{"compound": "Ru2IrAg intermetallic", "space_group": "Pmm2", "system": "(001) in-plane biaxial strain of -1%", "method": "DFT-PBEsol", "maximum first-shell bond length around ruthenium [Å]": 2.900, "out-of-plane strain normal to (001) [%]": 0.987}
{"compound": "RuMn3O8", "space_group": "Pm", "system": "+1.6% uniaxial strain along [100]", "method": "DFT-PBE", "remark": "not the ground state; doubtful", "maximum first-shell bond length around ruthenium [Å]": 2.016, "strain averaged over the two transverse directions [%]": -0.529}
{"compound": "RuCo3Si8", "space_group": "Cmmm", "system": "-2.25% biaxial strain in the (001) plane", "method": "DFT-PBEsol", "maximum first-shell bond length around ruthenium [Å]": 2.395, "out-of-plane strain normal to (001) [%]": 2.423}
{"compound": "Ru7Co intermetallic", "space_group": "Amm2", "system": "uniaxially strained by -0.5% along [001]", "method": "DFT-PBEsol", "maximum first-shell bond length around ruthenium [Å]": 2.694, "strain averaged over the two transverse directions [%]": 0.127}
{"compound": "Ru2AsS", "space_group": "Pmm2", "system": "pressurized to 15 GPa", "method": "DFT (LDA)", "maximum first-shell bond length around ruthenium [Å]": 2.858, "volumetric strain [%]": -6.706}
{"compound": "RuCu3Al8 intermetallic", "space_group": "C222", "system": "(010) in-plane biaxial strain of +1%", "method": "DFT (LDA)", "maximum first-shell bond length around ruthenium [Å]": 2.533, "out-of-plane strain normal to (010) [%]": -1.004}
{"compound": "RuCoAl intermetallic", "space_group": "Cmcm", "system": "(001) in-plane biaxial strain of +1%", "method": "DFT-PBEsol", "maximum first-shell bond length around ruthenium [Å]": 2.984, "out-of-plane strain normal to (001) [%]": -0.637}
{"compound": "RuCoSn2", "space_group": "P21", "system": "-1% biaxial strain in the (010) plane", "method": "DFT-PBE", "maximum first-shell bond length around ruthenium [Å]": 3.216, "out-of-plane strain normal to (010) [%]": 0.939}